| crystal | symmetry | case | method | result |
|---|---|---|---|---|
| Ti4CuZn(110) surface | P4/mmm | t_film = 8.2 Å | PBEsol | density of states within about 0.2 eV of the Fermi level 1.546 states/eV per atom |
| WIr5Al4(110) surface | P4/mmm | t_film = 4.1 Å | HSE06 | density of states within about 0.2 eV of the Fermi level 0.526 states/eV per atom |
| NiCu2(0001) surface | P-3m1 | t_film = 12.2 Å | LDA | density of states within about 0.2 eV of the Fermi level 0.609 states/eV per atom |
| Hf2MnRh(110) surface | Fm-3m | t_film = 4.5 Å | r2SCAN | density of states within about 0.2 eV of the Fermi level 1.053 states/eV per atom; spin polarisation near the Fermi level -49.94 %; largest spin moment on one atom 3.095 μB |